First-principles data

formula	space group	functional	result
Ac5Mo2O12	C2/m	r²SCAN+U	density of states at the Fermi level with spin-orbit coupling 0.06 per eV per atom
Cu1 Sb1 Sr1	#187	r²SCAN+rVV10	avg. Bader vol. (Sr) 20.1 Å³; avg. Bader vol. (Cu) 21.1 Å³; avg. Bader vol. (Sb) 36.6 Å³
F6 La1 Mo1	#12	r²SCAN+U shifted to the HSE06 gap	index of refraction at 589 nm along a principal axis tilted 27° from a 1.60; n (E ∥ b, λ = 589 nm) 1.62; n(589 nm) at 46° from c 1.68
B1 Co4 Nd1	#191	r2SCAN	Co–B nearest-neighbor distance 2.06 Å; smallest cobalt–cobalt separation d_min 2.44 Å; Nd–Co nearest-neighbor distance 2.93 Å
Ag4 Sr3 Zn4	#71	r2SCAN	calculated band gap 0.00 eV
Sc1 Y5	#189	r2SCAN	fractional change in magnetic moment per fractional change in volume 0.07; bulk modulus −V(∂P/∂V) 43.5 GPa
Ba2VF6	P21/c	r²SCAN+U	shear modulus G 17.8 GPa; Young's modulus E 46.4 GPa; Poisson's ratio 0.30; D_calc 4.74 g/cm^3; bulk modulus −V(∂P/∂V) 34.1 GPa; A^U 1.4
YAgW2O8	C2/m	r2SCAN	hole effective mass at 13° from the a* axis 1.3 mₑ; m* of holes at 13° from the c-axis 7.2 mₑ